Relaxed structures from a DFT study of the gas-phase protolysis HfI4 + HCOOH → Hf(HCOO)I3 + HI

They can include metastable forms and fragments. Learned potentials proposed many of the starting structures.

A free molecule (1 C, 1 H, 1 Hf, 3 I and 2 O atoms, singlet), relaxed in ωB97X-D3(BJ):
8
pbc="F F F"
Hf 0.195 0.333 0.782
I 1.061 2.845 0.997
I 2.182 -1.07 1.835
I -1.987 0.323 2.286
O -0.501 -1.36 -0.498
C -0.375 -0.631 -1.516
H -0.61 -1.008 -2.527
O 0.036 0.568 -1.36

The reactants' complex (1 C, 2 H, 1 Hf, 4 I and 2 O atoms, singlet), relaxed in ωB97X-D3(BJ):
10
pbc="F F F"
Hf 0.197 0.603 1.361
I 0.344 2.474 3.252
I -1.7 -0.894 2.503
I -0.558 2.392 -0.564
I 2.755 -0.169 1.456
O 0.065 -0.918 -0.287
C -0.121 -1.244 -1.454
H -0.024 -2.295 -1.773
O -0.44 -0.439 -2.422
H -0.517 0.489 -2.072
